With r2SCAN+rVV10 with PBEsol's Born charges and ε∞, we obtain for rutile TiO₂ with 2 Al_Ti and 1 V_O per 16-f.u. cell (lowest arrangement found, (001) film at 0% biaxial strain, space group Fmm2, the ideal rutile cell's axes a ≤ b, single domain at 0 K and fixed strain) (remark: this method missed its lab check; a very soft mode makes the permittivity uncertain normal to the film; functionals disagree over twofold along one direction; functionals disagree on whether it's polar; the cell is polar, so this may be a frozen ferroelectric's response; undoped rutile TiO2 comes out much too soft) a mean static permittivity of 372, a static permittivity normal to the film of 930, a static permittivity along a of 95.4, a static permittivity along b of 95.4 and a static permittivity along c of 930.

Calculations on ZrO₂:(Gd,F) in the polar Pca2₁ phase, 6.25% cation-site Gd and 3.12% anion-site F (relaxed lattice parameters and positions (zero stress), one Zr₃₀Gd₂O₆₂F₂ SQS, no configurational averaging) with r2SCAN yield a mean static permittivity (at fixed strain) of 25.5, a static permittivity along the long axis a (at fixed strain) of 21.3, a static permittivity along b (at fixed strain) of 27.4 and a static permittivity along the polar axis c (at fixed strain) of 27.9.

Calculations on t-phase Hf₀.₅Zr₀.₅O₂ (P42/nmc) with 3.12% Mn (cation-site basis) and 1.56% compensating O vacancies (O-site basis) (relaxed lattice parameters and positions (zero stress), one Zr₁₆Hf₁₅MnO₆₃ SQS, no configurational averaging) with r2SCAN (remark: the same calculation in r2SCAN+rVV10 missed its lab check) yield a mean static permittivity (at fixed strain) of 68.8, a lowest principal static permittivity (at fixed strain) of 19.1, a middle principal static permittivity (at fixed strain) of 88.9 and a highest principal static permittivity (at fixed strain) of 98.5.

Calculations on rutile-phase TiO₂ with 1 substitutional Zr on the Ti sublattice per 8-formula-unit supercell (pseudomorphic (101) film on RuO₂, single-domain P-1 phase, ideal rutile frame, at 0 K and constant strain) with r2SCAN+rVV10 with PBEsol's Born charges and ε∞ (remark: this method missed its lab check; a very soft mode makes the permittivity uncertain normal to the film; functionals disagree on whether it's polar; for one orientation of the dopants; undoped rutile TiO2 comes out much too soft) yield a mean static permittivity of 226, a static permittivity normal to the film of 385, a static permittivity along a of 245, a static permittivity along b of 148 and a static permittivity along c of 284.

Calculations on tetragonal (P42/nmc) Hf0.5Zr0.5O2 with Sb on 6.25% of the cation sites and compensating vacancies on 1.56% of the O sites (stress-free, one quasi-random Hf15Zr15Sb2O63 cell) with HSE06 (remark: the same calculation in r2SCAN+rVV10 missed its lab check; the tetragonal cell is distorted, and is tetragonal only on average) yield a mean static permittivity (at fixed strain) of 34.2, a lowest principal static permittivity (at fixed strain) of 22.6, a middle principal static permittivity (at fixed strain) of 37.1 and a highest principal static permittivity (at fixed strain) of 42.8.

With PBEsol, we obtain for ZrO₂ with the monoclinic P21/c structure, Mg acceptors on 3.12% of the cation sublattice, O-site vacancies (1.56%) providing charge compensation (Zr₃₁MgO₆₃ SQS supercell, one configuration, matched to the polar phase's (001) plane at -3% biaxial strain, own lowest-energy orientation) (remark: not checked against measurements) a mean static permittivity (at fixed strain) of 18.8, a static permittivity normal to the film (at fixed strain, with its long axis along the film's normal and its twofold axis in the film's plane) of 16.3, a mean optical permittivity of 5.26, a lowest principal static permittivity (at fixed strain) of 16.1, a middle principal static permittivity (at fixed strain) of 19.8 and a highest principal static permittivity (at fixed strain) of 20.6.

With LDA, we obtain for cerium-doped HfO₂ in the polar Pca2_1 phase, Ce on 6.25% of cation sites (relaxed lattice parameters and positions (zero stress), one Hf₃₀Ce₂O₆₄ SQS, no configurational averaging) a mean static permittivity (at fixed strain) of 22.4, a static permittivity along the long axis a (at fixed strain) of 20.0, a static permittivity along b (at fixed strain) of 24.5 and a static permittivity along the polar axis c (at fixed strain) of 22.6.

With PBEsol, we obtain for Hf₀.₅Zr₀.₅O₂ with the monoclinic P21/c structure, Ni acceptors on 6.25% of the cation sublattice, O-site vacancies (3.12%) providing charge compensation (relaxed lattice parameters and positions (zero stress), one Hf₁₅Zr₁₅Ni₂O₆₂ SQS, no configurational averaging) a mean static permittivity (at fixed strain) of 18.7, a lowest principal static permittivity (at fixed strain) of 15.8, a middle principal static permittivity (at fixed strain) of 19.5 and a highest principal static permittivity (at fixed strain) of 20.7.

With r2SCAN+rVV10, we obtain for polar o-Hf₀.₅Zr₀.₅O₂ with 3.12% of the cations replaced by Sr and 1.56% of the O sites left vacant as compensation ((001) growth plane, +3% biaxial strain, disorder represented by a single quasi-random Zr₁₆Hf₁₅SrO₆₃ supercell) (remark: not checked against measurements) a mean static permittivity (at fixed strain) of 27.8, a static permittivity normal to the film (at fixed strain) of 29.3, a mean optical permittivity of 4.81, a static permittivity along the long axis a (at fixed strain) of 21.8, a static permittivity along b (at fixed strain) of 32.2 and a static permittivity along the polar axis c (at fixed strain) of 29.3.

Calculations on TiO₂ in its rutile form ((111) film at +3% biaxial strain, space group Cc, the ideal rutile cell's axes a ≤ b, single domain at 0 K and fixed strain) with r2SCAN+rVV10 with PBEsol's Born charges and ε∞ (remark: this method missed its lab check; functionals disagree on how polar it is; the cell is polar, so this may be a frozen ferroelectric's response; undoped rutile TiO2 comes out much too soft) yield a mean static permittivity of 213, a static permittivity normal to the film of 197, a static permittivity along a of 151, a static permittivity along b of 151 and a static permittivity along c of 337.

With r2SCAN+rVV10, we obtain for polar orthorhombic (Pca21) HfO2 with Y on 12.5% of the cation sites and compensating vacancies on 3.12% of the O sites, with the dopants clustered on neighbouring sites (stress-free, Hf28Y4O62 cell) a mean static permittivity (at fixed strain) of 24.1, a static permittivity along the long axis a (at fixed strain) of 20.3, a static permittivity along b (at fixed strain) of 23.4 and a static permittivity along the polar axis c (at fixed strain) of 28.6.

With r2SCAN+rVV10, we obtain for HfO₂ in the polar orthorhombic Pca2_1 structure doped with Si at 6.25% of cation sites and containing uncompensated O vacancies at 1.56% of O sites (relaxed lattice parameters and positions (zero stress), one Hf₃₀Si₂O₆₃ SQS, no configurational averaging) (remark: not checked against measurements) a mean static permittivity (at fixed strain) of 22.5, a mean optical permittivity of 4.82, a static permittivity along the long axis a (at fixed strain) of 18.6, a static permittivity along b (at fixed strain) of 24.9 and a static permittivity along the polar axis c (at fixed strain) of 24.0.

With r2SCAN+rVV10, we obtain for tetragonal (P42/nmc) ZrO2 with Sr on 6.25% of the cation sites and compensating vacancies on 3.12% of the O sites (clamped to the polar phase's (111) plane at 0% biaxial strain, in its own lowest orientation, one quasi-random Zr30Sr2O62 cell) (remark: this method missed its lab check) a mean static permittivity (at fixed strain) of 40.4, a static permittivity normal to the film (at fixed strain, with its fourfold axis at about 55° to the film's normal) of 35.3, a lowest principal static permittivity (at fixed strain) of 23.6, a middle principal static permittivity (at fixed strain) of 45.8 and a highest principal static permittivity (at fixed strain) of 51.7.

With r2SCAN, we obtain for t-phase Hf₀.₅Zr₀.₅O₂ (P42/nmc) with 6.25% La (cation-site basis) and 1.56% compensating O vacancies (O-site basis) (Hf₁₅Zr₁₅La₂O₆₃ SQS supercell, one configuration, matched to the polar phase's (111) plane at 0% biaxial strain, own lowest-energy orientation) (remark: the same calculation in r2SCAN+rVV10 missed its lab check; the tetragonal cell is distorted, and is tetragonal only on average) a mean static permittivity (at fixed strain) of 44.2, a static permittivity normal to the film (at fixed strain, with its fourfold axis at about 55° to the film's normal) of 41.1, a lowest principal static permittivity (at fixed strain) of 22.0, a middle principal static permittivity (at fixed strain) of 52.8 and a highest principal static permittivity (at fixed strain) of 57.7.

With LDA, we obtain for polar orthorhombic (Pca21) ZrO2 with Ce on 6.25% of the cation sites ((001) film at -1% biaxial strain, one quasi-random Zr30Ce2O64 cell) (remark: not checked against measurements) a mean static permittivity (at fixed strain) of 25.3, a static permittivity normal to the film (at fixed strain) of 27.6, a mean optical permittivity of 5.65, a static permittivity along the long axis a (at fixed strain) of 21.6, a static permittivity along b (at fixed strain) of 26.6 and a static permittivity along the polar axis c (at fixed strain) of 27.6.

Calculations on monoclinic Hf₀.₅Zr₀.₅O₂ (P21/c) with Al on 6.25% of its metal sites, 1.56% of its O sites vacant as charge compensation and an extra 1.56% vacant without it (relaxed lattice parameters and positions (zero stress), one Hf₁₅Zr₁₅Al₂O₆₂ SQS, no configurational averaging) with r2SCAN+rVV10 (remark: not checked against measurements) yield a mean static permittivity (at fixed strain) of 18.2, a mean optical permittivity of 4.84, a lowest principal static permittivity (at fixed strain) of 15.1, a middle principal static permittivity (at fixed strain) of 18.9 and a highest principal static permittivity (at fixed strain) of 20.5.